1. LiCd2BrCl4 (space group R3m): r2SCAN high-frequency dielectric constant 3.15
2. MgCdZnP2 (space group P2/m): r2SCAN high-frequency dielectric constant 11.30, lowest optical phonon frequency at Γ 46 cm⁻¹, maximum zone-center phonon frequency with LO-TO splitting 332 cm⁻¹, mean wavenumber of the polar vibrational modes 77 cm⁻¹
3. CaV₂O₆ (space group #12): r2SCAN high-frequency dielectric constant 3.92
4. BaSnS₂ (space group #14): r2SCAN high-frequency dielectric constant 6.48
5. (H3O)LiSeO4 (space group Cc): r2SCAN high-frequency dielectric constant 2.30, lowest optical phonon frequency at Γ 28 cm⁻¹, maximum zone-center phonon frequency with LO-TO splitting 2958 cm⁻¹
6. SrAg₂Br₄ (space group #97): r2SCAN high-frequency dielectric constant 4.01
7. monoclinic wolframite ScNbO₄: r2SCAN high-frequency dielectric constant 4.99
8. CsBi₅S₈ (space group #12): r2SCAN high-frequency dielectric constant 9.30
9. DyB₃O₆ (space group #5): r2SCAN high-frequency dielectric constant 2.70, lowest optical phonon frequency at Γ 119 cm⁻¹, maximum zone-center phonon frequency with LO-TO splitting 1565 cm⁻¹
10. RbOH (space group #36): r2SCAN high-frequency dielectric constant 2.47, lowest optical phonon frequency at Γ 61 cm⁻¹, maximum zone-center phonon frequency with LO-TO splitting 3578 cm⁻¹
11. K2NiF4-type Ba₂PbO₄: r2SCAN high-frequency dielectric constant 4.63, lowest optical phonon frequency at Γ 72 cm⁻¹, maximum zone-center phonon frequency with LO-TO splitting 622 cm⁻¹, mean wavenumber of the polar vibrational modes 106 cm⁻¹
12. IrI₃ (space group #12): r2SCAN high-frequency dielectric constant 6.97
13. Bi4O7 (space group P21): r2SCAN high-frequency dielectric constant 6.70
14. BaYCuSe₃ (space group #63): r2SCAN high-frequency dielectric constant 6.77
15. Rb₄WO₅ (space group #5): r2SCAN high-frequency dielectric constant 2.87, lowest optical phonon frequency at Γ 60 cm⁻¹, maximum zone-center phonon frequency with LO-TO splitting 831 cm⁻¹
16. OsAsP (space group #31): r2SCAN high-frequency dielectric constant 17.09, lowest optical phonon frequency at Γ 146 cm⁻¹, maximum zone-center phonon frequency with LO-TO splitting 488 cm⁻¹
17. Sc3Ti4Ta3O20 (space group Cmmm): r2SCAN high-frequency dielectric constant 5.64, lowest optical phonon frequency at Γ -10 cm⁻¹, maximum zone-center phonon frequency with LO-TO splitting 839 cm⁻¹
18. BaGeF₆ (space group #166): r2SCAN high-frequency dielectric constant 2.25, lowest optical phonon frequency at Γ -24 cm⁻¹, maximum zone-center phonon frequency with LO-TO splitting 648 cm⁻¹, static birefringence 0.060
19. SrO₂ (space group #139): r2SCAN high-frequency dielectric constant 3.10, lowest optical phonon frequency at Γ 114 cm⁻¹, maximum zone-center phonon frequency with LO-TO splitting 928 cm⁻¹, mean wavenumber of the polar vibrational modes 188 cm⁻¹
20. Tl₂GeF₆ (space group #225): r2SCAN high-frequency dielectric constant 2.61, lowest optical phonon frequency at Γ 44 cm⁻¹, maximum zone-center phonon frequency with LO-TO splitting 615 cm⁻¹
21. SOD-ZnO: r2SCAN high-frequency dielectric constant 3.67, lowest optical phonon frequency at Γ 89 cm⁻¹, maximum zone-center phonon frequency with LO-TO splitting 664 cm⁻¹; vs expt.: ZnO (wurtzite, P63mc): electronic permittivity = 3.7 (298 K)
22. GeAs₂Te₄ (space group #166): r2SCAN high-frequency dielectric constant 66.26
23. orthorhombic BiTaO₄: HSE06 high-frequency dielectric constant 4.95, lowest optical phonon frequency at Γ 37 cm⁻¹, maximum zone-center phonon frequency with LO-TO splitting 915 cm⁻¹
24. KPaO3 (space group Pnma): r2SCAN high-frequency dielectric constant 4.13